r²SCAN+rVV10 gives Ba2OSe (P4/nmm) a Ba 5p PDOS per atom integrated over occupied states of 5.9, a centre of gravity of the occupied Ba 5p states with respect to the top of the valence band of -11.51 eV, an O 2p PDOS per atom integrated over occupied states of 5.4, a centre of gravity of the occupied O 2p states with respect to the top of the valence band of -1.30 eV, a Se 4p PDOS per atom integrated over occupied states of 5.4 and a centre of gravity of the occupied Se 4p states with respect to the top of the valence band of -0.73 eV.
r²SCAN+rVV10 predicts that C7H6CdN4S2 (P2_1/c) has an E_above_hull of 240 meV/atom, a cohesive energy Ec of 4.74 eV per atom and a theoretical density of 2.12 g cm⁻³.
r²SCAN + spin-orbit coupling gives LuScO3 (Pnma) a spin splitting ΔEVB of 0.00 meV, a k-linear spin-splitting coefficient of the valence band of 0.00 eV Å, a spin splitting ΔCB of 0.00 meV and a CB spin-splitting coefficient α of 0.00 eV Å.
DFT (r2SCAN) predicts that Tc2Al (I4/mmm) has an unscreened intraband plasma energy of 4.95 eV, a minimum unscreened ħω_p over polarizations of 4.37 eV, an energy of the lowest plasmon mode of 18.86 eV, a solar energy absorption of an opaque layer of 45 %, a luminous transmittance of a 10 nm thick film of 14 % and a spectral width of the hyperbolic regime of 0.00 eV.
r²SCAN+U+rVV10 shifted to the HSE06 gap gives CuFeBr3Cl (P1) a calculated onset energy in excess of the band gap Eg of 0.03 eV, a threshold energy for direct absorption of 10 per micrometer of 2.19 eV, a direct absorption coefficient at 589 nm of 0.00 per μm and a photovoltaic efficiency limit of a 0.5 μm film from direct optical transitions of 19.2 %.
r²SCAN+rVV10 gives UBr3F (C2/m) an electron effective mass at 5° from the c axis of 8.1 m₀, a me* along b of 9.7 m₀ and an effective mass of electrons at an angle of 5° to the normal of the (100) plane of 38 m₀.
DFT (r2SCAN) gives LiGdNiSn (F-43m) an enthalpy of formation of -0.6 eV per atom.
r²SCAN+rVV10 gives Tl2HgBr8 (C2/m) a VB1–VB2 splitting of 0.00 eV.